DFT results

[r2SCAN] Zr2Ti3CrN6 (Amm2), neutral N vacancy (site 3 of 6), 24-atom cell, from the pure elements (remark: doubtful: it includes the strain energy of another functional's geometry): E_f = 3.45 eV
[r²SCAN+SOC] TaTiHf2N (P4/mmm), neutral antisite Ti on the Ta sublattice, cell size N_atoms = 30: average DOS within approximately ±0.4 eV of the Fermi level = 0.701 states/eV per atom
[PBEsol] dicobalt germanide (Co2Ge) (P4/nmm), Ge-site In, 1 of 8 replaced: average DOS within approximately ±0.4 eV of the Fermi level = 1.138 states/eV per atom, spin polarization near the Fermi level = -58.48 %, net spin magnetisation per cell = 15.27 μB, maximum spin magnetic moment on a single atom = 1.168 μB
[r²SCAN+SOC] Ru4Ba4As3P (I4mm): mean atomic volume = 28.8 Å^3/atom
[HSE06] RuMo2Ti2(110) surface (I4/mmm), 8.7 Å thick film: calculated electronic band gap = 0.00 eV
[PBEsol] chalcopyrite CuBSe2, Se-site Bi, dopant: Bi, 25%: calculated width of the largest electronic gap close to EF = 0.508 eV, calculated occupied-unoccupied gap = 0.000 eV
[HSE12s] SnGa2Au2Sr (P-3m1): average DOS within approximately ±0.2 eV of the Fermi level = 0.314 states/eV per atom
[GAM] Zn5Zr4Ca(101) surface (P4/mmm), 6.6 Å thick film: calculated electronic band gap = 0.00 eV